a single Co dopant replacing a host atom 2.3 Å under the Ru(10-11) surface was studied in rev-vdW-DF2 (remark: a lower magnetic state may have been missed), where its height of Co above the clean surface's top atoms equals -2.29 Å, its displacement of Co from the lattice site equals 0.02 Å, its distance from Co to the nearest Ru equals 2.49 Å, its Bader charge of Co equals 0.11 e and its largest displacement of a host atom equals 0.07 Å.